Simulation summary

1. MgMnPd4Au2N2 (space group I4/mmm): HISS (remark: not the ground state) density of states within about 0.2 eV of the Fermi level 0.168 states/eV per atom, spin polarisation near the Fermi level -3.41 %, largest spin moment on one atom 3.706 μB
2. Nb2TaMo3 (space group Cmm2): optB88-vdW density of states within about 0.2 eV of the Fermi level 0.718 states/eV per atom